Simulation summary

At the r²SCAN + SOC + Boltzmann transport with a constant mean free path level, ScPdGe (space group P-62m, no. 189) (relaxed using the r2SCAN functional) (remark: not checked against measurements) shows a three-axis average of the transverse orbital MR at a field-mean free path product of 100 T nm of 1.8 %, a three-axis average of the transverse orbital MR at a field-mean free path product of 1000 T nm of 45 %, a longitudinal orbital magnetoresistance Δρ/ρ at Bℓ = 100 T nm, averaged over three axes of 0.94 % and a longitudinal orbital magnetoresistance Δρ/ρ at Bℓ = 1000 T nm, averaged over three axes of 19 %.
At the r²SCAN + Boltzmann transport with a constant mean free path level, LiTi3S6 (space group P-3m1, no. 164) (relaxed using the r2SCAN functional) (remark: not checked against measurements; without dispersion, so weakly bound layers or chains may lie too far apart) shows a three-axis average of the transverse orbital MR at a field-mean free path product of 100 T nm of 1.6 %, a three-axis average of the transverse orbital MR at a field-mean free path product of 1000 T nm of 73 %, a longitudinal orbital magnetoresistance Δρ/ρ at Bℓ = 100 T nm, averaged over three axes of 0.58 % and a longitudinal orbital magnetoresistance Δρ/ρ at Bℓ = 1000 T nm, averaged over three axes of 36 %.
At the r²SCAN + Boltzmann transport with a constant mean free path level, AuCu3-type LuPt3 (relaxed using the r2SCAN functional) (remark: not checked against measurements) shows a three-axis average of the transverse orbital MR at a field-mean free path product of 100 T nm of 0.88 %, a three-axis average of the transverse orbital MR at a field-mean free path product of 1000 T nm of 27 %, a longitudinal orbital magnetoresistance Δρ/ρ at Bℓ = 100 T nm, averaged over three axes of 0.67 % and a longitudinal orbital magnetoresistance Δρ/ρ at Bℓ = 1000 T nm, averaged over three axes of 27 %.
According to PBEsol + Boltzmann transport with a constant mean free path, β-MgAgSb (space group P4/nmm) (r2SCAN structure) (remark: not checked against measurements) has a three-axis average of the transverse orbital MR at a field-mean free path product of 100 T nm of 1.5 %, a three-axis average of the transverse orbital MR at a field-mean free path product of 1000 T nm of 61 %, a longitudinal orbital magnetoresistance Δρ/ρ at Bℓ = 100 T nm, averaged over three axes of 0.31 % and a longitudinal orbital magnetoresistance Δρ/ρ at Bℓ = 1000 T nm, averaged over three axes of 6.1 %.
According to PBEsol + Boltzmann transport with a constant mean free path, YAu (space group Cmcm, no. 63) (r2SCAN cell and atomic positions, with b > c > a) (remark: not checked against measurements) has a three-axis average of the transverse orbital MR at a field-mean free path product of 100 T nm of 1.6 %, a three-axis average of the transverse orbital MR at a field-mean free path product of 1000 T nm of 43 %, a longitudinal orbital magnetoresistance Δρ/ρ at Bℓ = 100 T nm, averaged over three axes of 0.86 % and a longitudinal orbital magnetoresistance Δρ/ρ at Bℓ = 1000 T nm, averaged over three axes of 18 %.
According to r²SCAN + SOC + Boltzmann transport with a constant mean free path, Y5Ni2Bi (space group I4/mcm, no. 140) (relaxed using the r2SCAN functional) (remark: not checked against measurements) has a three-axis average of the transverse orbital MR at a field-mean free path product of 100 T nm of 5.8 %, a three-axis average of the transverse orbital MR at a field-mean free path product of 1000 T nm of 120 %, a longitudinal orbital magnetoresistance Δρ/ρ at Bℓ = 100 T nm, averaged over three axes of 3.1 % and a longitudinal orbital magnetoresistance Δρ/ρ at Bℓ = 1000 T nm, averaged over three axes of 39 %.
According to PBEsol + Boltzmann transport with a constant mean free path, KAu4Sn2 (space group I-4c2, no. 120) (relaxed using the r2SCAN functional) (remark: not checked against measurements) has a three-axis average of the transverse orbital MR at a field-mean free path product of 100 T nm of 5.1 %, a three-axis average of the transverse orbital MR at a field-mean free path product of 1000 T nm of 87 %, a longitudinal orbital magnetoresistance Δρ/ρ at Bℓ = 100 T nm, averaged over three axes of 2.0 % and a longitudinal orbital magnetoresistance Δρ/ρ at Bℓ = 1000 T nm, averaged over three axes of 26 %.
According to PBEsol + Boltzmann transport with a constant mean free path, MoSn2 (space group P6222, no. 180) (relaxed using the r2SCAN functional) (remark: not checked against measurements) has a three-axis average of the transverse orbital MR at a field-mean free path product of 100 T nm of 2.5 %, a three-axis average of the transverse orbital MR at a field-mean free path product of 1000 T nm of 75 %, a longitudinal orbital magnetoresistance Δρ/ρ at Bℓ = 100 T nm, averaged over three axes of 0.79 % and a longitudinal orbital magnetoresistance Δρ/ρ at Bℓ = 1000 T nm, averaged over three axes of 16 %.
At the HSE06 + Boltzmann transport with a constant mean free path level, SrPdIn4 (space group Cmcm) (r2SCAN structure, axes a < c < b) (remark: not checked against measurements) shows a three-axis average of the transverse orbital MR at a field-mean free path product of 100 T nm of 3.8 %, a three-axis average of the transverse orbital MR at a field-mean free path product of 1000 T nm of 72 %, a longitudinal orbital magnetoresistance Δρ/ρ at Bℓ = 100 T nm, averaged over three axes of 1.5 % and a longitudinal orbital magnetoresistance Δρ/ρ at Bℓ = 1000 T nm, averaged over three axes of 22 %.
According to PBEsol + Boltzmann transport with a constant mean free path, MgIn (space group P4/mmm, no. 123) (relaxed using the r2SCAN functional) (remark: not checked against measurements) has a three-axis average of the transverse orbital MR at a field-mean free path product of 100 T nm of 1.1 %, a three-axis average of the transverse orbital MR at a field-mean free path product of 1000 T nm of 24 %, a longitudinal orbital magnetoresistance Δρ/ρ at Bℓ = 100 T nm, averaged over three axes of 0.36 % and a longitudinal orbital magnetoresistance Δρ/ρ at Bℓ = 1000 T nm, averaged over three axes of 6.1 %.
At the LAK + Boltzmann transport with a constant mean free path level, NaAlGe (space group P4/nmm) (r2SCAN structure) (remark: not checked against measurements) shows a three-axis average of the transverse orbital MR at a field-mean free path product of 100 T nm of 6.7 %, a three-axis average of the transverse orbital MR at a field-mean free path product of 1000 T nm of 160 %, a longitudinal orbital magnetoresistance Δρ/ρ at Bℓ = 100 T nm, averaged over three axes of 1.8 % and a longitudinal orbital magnetoresistance Δρ/ρ at Bℓ = 1000 T nm, averaged over three axes of 14 %.
According to LAK + Boltzmann transport with a constant mean free path, MgZn2-type YRe2 (relaxed using the r2SCAN functional) (remark: not checked against measurements) has a three-axis average of the transverse orbital MR at a field-mean free path product of 100 T nm of 2.0 %, a three-axis average of the transverse orbital MR at a field-mean free path product of 1000 T nm of 47 %, a longitudinal orbital magnetoresistance Δρ/ρ at Bℓ = 100 T nm, averaged over three axes of 0.86 % and a longitudinal orbital magnetoresistance Δρ/ρ at Bℓ = 1000 T nm, averaged over three axes of 11 %.
At the r²SCAN + SOC + Boltzmann transport with a constant mean free path level, ZrPdGe (space group Pnma) (r2SCAN structure, axes b < a < c) (remark: not checked against measurements; its Fermi surface is small, so slight doping could change this greatly) shows a three-axis average of the transverse orbital MR at a field-mean free path product of 100 T nm of 5.9 %, a three-axis average of the transverse orbital MR at a field-mean free path product of 1000 T nm of 180 %, a longitudinal orbital magnetoresistance Δρ/ρ at Bℓ = 100 T nm, averaged over three axes of 0.78 % and a longitudinal orbital magnetoresistance Δρ/ρ at Bℓ = 1000 T nm, averaged over three axes of 8.7 %.
At the PBEsol + Boltzmann transport with a constant mean free path level, ReSi (space group P213, no. 198) (relaxed using the r2SCAN functional) (remark: not checked against measurements) shows a three-axis average of the transverse orbital MR at a field-mean free path product of 100 T nm of 0.55 %, a three-axis average of the transverse orbital MR at a field-mean free path product of 1000 T nm of 26 %, a longitudinal orbital magnetoresistance Δρ/ρ at Bℓ = 100 T nm, averaged over three axes of 0.18 % and a longitudinal orbital magnetoresistance Δρ/ρ at Bℓ = 1000 T nm, averaged over three axes of 8.2 %.
At the LAK + Boltzmann transport with a constant mean free path level, Ru7B3 (space group P63mc, no. 186) (relaxed using the r2SCAN functional) (remark: not checked against measurements) shows a three-axis average of the transverse orbital MR at a field-mean free path product of 100 T nm of 3.8 %, a three-axis average of the transverse orbital MR at a field-mean free path product of 1000 T nm of 75 %, a longitudinal orbital magnetoresistance Δρ/ρ at Bℓ = 100 T nm, averaged over three axes of 1.6 % and a longitudinal orbital magnetoresistance Δρ/ρ at Bℓ = 1000 T nm, averaged over three axes of 23 %.
At the LAK + Boltzmann transport with a constant mean free path level, D019 Al3Y (relaxed using the r2SCAN functional) (remark: not checked against measurements) shows a three-axis average of the transverse orbital MR at a field-mean free path product of 100 T nm of 2.6 %, a three-axis average of the transverse orbital MR at a field-mean free path product of 1000 T nm of 58 %, a longitudinal orbital magnetoresistance Δρ/ρ at Bℓ = 100 T nm, averaged over three axes of 1.4 % and a longitudinal orbital magnetoresistance Δρ/ρ at Bℓ = 1000 T nm, averaged over three axes of 31 %.